First-principles data

We ran vdW-DF2 on CoNi2 (C2/m) (-2% uniaxial strain along [010]) and found that its calculated band-gap energy is 0.00 eV.

We ran MACE-MPA-0 (machine-learned potential) on Ta4WC4 (I4/m) and found that its single-crystal elastic constant C44 is 136.2 GPa, its Voigt-Reuss-Hill Poisson ratio ν_VRH is 0.281, its isotropic aggregate V_P is 5.895 km s⁻¹, its transverse acoustic velocity v_T in polycrystalline form is 3.252 km s⁻¹ and its Debye temperature from elastic constants is 471.6 K.

When zinc cyanamide (P63/mmc) is calculated with DFT-LDA, the m_e* is 0.46 mₑ.

We ran r2SCAN meta-GGA on Cr2C (Fddd) (-4.5% biaxial strain in the (001) plane, other dimensions held) and found that its mean NN distance is 2.046 Å, its smallest first-neighbour distance of carbon is 2.011 Å and its largest C–ligand distance in the first coordination shell is 2.114 Å.

We ran HSE06 hybrid DFT on NaLiV2Se3S (C2/m) (+3% biaxial strain in the (001) plane) and found that its calculated band-gap energy is 0.70 eV.

When La2CoCuGe2 (P-6m2) is calculated with PET-OMat-S (machine-learned potential), the polycrystalline shear modulus in the Voigt-Reuss-Hill approximation is 25.44 GPa, the aggregate Young's modulus Y (VRH) is 68.83 GPa, the single-crystal elastic constant C11 is 122.3 GPa, the single-crystal elastic constant C12 is 82.15 GPa, the single-crystal elastic constant C13 is 54.17 GPa and the single-crystal elastic constant C33 is 94.28 GPa.

We ran r2SCAN meta-GGA on Mg6MnAs2 (P3) and found that its net magnetic moment μ is 0.42 Bohr magnetons per atom.

We ran r²SCAN+D3(BJ) on Na3PTe4 (Pmn21) and found that its m_e* is 0.88 mₑ.

When Pb5S4Se (I4/m) is calculated with r2SCAN meta-GGA, the Debye temperature from elastic constants is 223.0 K.

We ran r2SCAN meta-GGA on TaVPt2Se8 (P-1) and found that its net magnetic moment μ is 0.17 Bohr magnetons per atom.

When TaTiNb5Pd (Immm) is calculated with MS-B86bl (remark: doubtful: it includes the strain energy of another functional's geometry), the formation energy from the elements is -0.06 eV/atom.

We ran PBEsol+DMFT on PtPd2Se6 (C2/m) and found that its calculated band-gap energy is 0.00 eV.